{"compound": "trigonal C₅GeSi₅Sn", "space_group": "P3m1", "system": "neutral Si vacancy (V(Si)) (site 4 of 5), 36-atom cell", "method": "r2SCAN", "density of states within about 0.4 eV of the Fermi energy [states/eV per atom]": 0.202}
{"compound": "C49 TiSi2", "space_group": "Cmcm", "method": "revTPSS", "density of states within about 0.4 eV of the Fermi energy [states/eV per atom]": 0.287}
{"compound": "rhombohedral InSb₃Te₆", "space_group": "R3m", "system": "substitutional As on the Te site (As(Te)) (site 2 of 6), 1 in 24", "method": "PBE+D3(BJ)", "remark": "doubtful", "density of states within about 0.4 eV of the Fermi energy [states/eV per atom]": 0.217}
{"compound": "LiRhAl2", "space_group": "Fm-3m", "system": "Si substituting for Al, 1 in 16", "method": "vdW-DF-cx", "density of states within about 0.4 eV of the Fermi energy [states/eV per atom]": 0.358}
{"compound": "B32 lithium aluminide", "system": "neutral interstitial Li (Liᵢ), 32-atom cell", "method": "optB88-vdW", "density of states within about 0.4 eV of the Fermi energy [states/eV per atom]": 0.208}
{"compound": "cubic AgAu₄Y", "space_group": "F-43m", "system": "neutral Y-on-Au antisite defect (Y(Au)), 24-atom cell", "method": "PBE", "density of states within about 0.4 eV of the Fermi energy [states/eV per atom]": 0.420}
{"compound": "hcp Re", "space_group": "P63/mmc", "system": "neutral O interstitial, 36-atom cell", "method": "TPSS", "density of states within about 0.4 eV of the Fermi energy [states/eV per atom]": 0.791}
{"compound": "orthorhombic Si₄Ti₃Zr", "space_group": "Pmmm", "method": "PBEsol", "density of states within about 0.4 eV of the Fermi energy [states/eV per atom]": 0.571}
{"compound": "LiPt6Zn", "space_group": "P4/mmm", "method": "PBEsol", "density of states within about 0.4 eV of the Fermi energy [states/eV per atom]": 0.691}
{"compound": "monoclinic GePt₃Si₃Ti", "space_group": "Pm", "method": "LDA", "density of states within about 0.4 eV of the Fermi energy [states/eV per atom]": 0.505}
{"compound": "fcc elemental silver", "system": "Pd substitutional (Pd(Ag)), 3.7% Pd", "method": "r2SCAN", "remark": "doubtful", "density of states within about 0.4 eV of the Fermi energy [states/eV per atom]": 0.322}
{"compound": "FeS", "space_group": "P4/nmm", "system": "Sb substituting for S, 25% Sb", "method": "vdW-DF-cx", "density of states within about 0.4 eV of the Fermi energy [states/eV per atom]": 0.844}
{"compound": "tetragonal O₄SbV", "space_group": "I-4m2", "system": "neutral O vacancy (Vac(O)) (next to 1 Sb and 2 V), 24-atom cell", "method": "LDA", "density of states within about 0.4 eV of the Fermi energy [states/eV per atom]": 0.380, "spin polarisation in the vicinity of the Fermi level [%]": -3.40, "total magnetization of the cell [μB]": 0.627, "largest local spin magnetic moment μ_spin [μB]": 1.423}
{"compound": "cubic Cd₃Na", "space_group": "Fm-3m", "system": "neutral Na vacancy (V(Na)), 32-atom cell", "method": "PBE", "density of states within about 0.4 eV of the Fermi energy [states/eV per atom]": 0.328}
{"compound": "NiAl7", "space_group": "Fmmm", "method": "PBEsol", "density of states within about 0.4 eV of the Fermi energy [states/eV per atom]": 0.381}
{"compound": "fluorite-type lutetium dihydride", "space_group": "Fm-3m", "method": "r2SCAN", "density of states within about 0.4 eV of the Fermi energy [states/eV per atom]": 0.183}
{"compound": "cubic BHgRu₃", "space_group": "Pm-3m", "method": "PBE", "density of states within about 0.4 eV of the Fermi energy [states/eV per atom]": 1.118, "spin polarisation in the vicinity of the Fermi level [%]": -15.48, "largest local spin magnetic moment μ_spin [μB]": 0.545}
{"compound": "TiNbRu4Al2", "space_group": "R-3m", "system": "neutral Ru-on-Ti antisite, 32-atom cell", "method": "r2SCAN+D3(BJ)", "remark": "doubtful", "density of states within about 0.4 eV of the Fermi energy [states/eV per atom]": 0.449}
{"compound": "trigonal Nb₂O₃Se", "space_group": "P3m1", "system": "substitutional Ta on the Nb site (Ta(Nb)) (3-fold site), under -3% of biaxial strain in the (0001) plane (on the ordered crystal's own axes), 25% Ta", "method": "r2SCAN", "remark": "doubtful", "density of states within about 0.4 eV of the Fermi energy [states/eV per atom]": 0.751}
{"compound": "cubic Ni₄TaTi", "space_group": "F-43m", "system": "neutral Ni-on-Ta antisite defect (Ni(Ta)), 24-atom cell", "method": "RPBE", "density of states within about 0.4 eV of the Fermi energy [states/eV per atom]": 1.144, "total magnetization of the cell [μB]": 0.001, "largest local spin magnetic moment μ_spin [μB]": 0.000}
{"compound": "IrRh2", "space_group": "P-3m1", "system": "Ag substituting for Ir, under -1.6% of biaxial strain in the (0001) plane ({111} on the underlying cubic axes), 25% Ag", "method": "PW91", "density of states within about 0.4 eV of the Fermi energy [states/eV per atom]": 1.349}
{"compound": "HfRh3", "space_group": "Pm-3m", "system": "neutral H interstitial, 32-atom cell", "method": "WC", "density of states within about 0.4 eV of the Fermi energy [states/eV per atom]": 0.861}
{"compound": "cubic Hf₃N₄Ti", "space_group": "Pm-3m", "method": "PBEsol", "density of states within about 0.4 eV of the Fermi energy [states/eV per atom]": 0.364}
{"compound": "orthorhombic Ge₂Ni₃PtSi₂", "space_group": "Amm2", "system": "substitutional Sb on the Ge site (Sb(Ge)) (6-fold site), 12.5% Sb", "method": "r2SCAN", "density of states within about 0.4 eV of the Fermi energy [states/eV per atom]": 0.314}
{"compound": "CuAl7", "space_group": "C2/m", "system": "neutral Al vacancy (site 3 of 4), 24-atom cell", "method": "r2SCAN", "density of states within about 0.4 eV of the Fermi energy [states/eV per atom]": 0.389}
{"compound": "GeSi7", "space_group": "R3", "method": "PBEsol", "density of states within about 0.4 eV of the Fermi energy [states/eV per atom]": 0.142}
{"compound": "monoclinic AgLiTa₂Te₆", "space_group": "C2/m", "method": "r2SCAN", "density of states within about 0.4 eV of the Fermi energy [states/eV per atom]": 0.188}
{"compound": "cubic Ga₄Mn", "space_group": "Im-3m", "system": "neutral interstitial C atom (Cᵢ), 30-atom cell", "method": "PBEsol", "density of states within about 0.4 eV of the Fermi energy [states/eV per atom]": 0.347, "spin polarisation in the vicinity of the Fermi level [%]": 2.32, "total magnetization of the cell [μB]": 0.246, "largest local spin magnetic moment μ_spin [μB]": 0.921}
{"compound": "cubic H₆HgNa₂Zn", "space_group": "Fm-3m", "method": "PBEsol", "density of states within about 0.4 eV of the Fermi energy [states/eV per atom]": 0.105, "VRH shear modulus G [GPa]": 16.90, "E_Hill [GPa]": 45.76, "highest Γ-point phonon frequency of the simulation cell [cm-1]": 1325}
{"compound": "rhombohedral AgAl", "space_group": "R-3m", "method": "PBE", "density of states within about 0.4 eV of the Fermi energy [states/eV per atom]": 0.338}
{"compound": "tetragonal O₄TiW", "space_group": "P-42₁m", "method": "AM05", "density of states within about 0.4 eV of the Fermi energy [states/eV per atom]": 0.500}
{"compound": "TiTa2NbC4", "space_group": "P-1", "method": "PBEsol", "density of states within about 0.4 eV of the Fermi energy [states/eV per atom]": 0.319}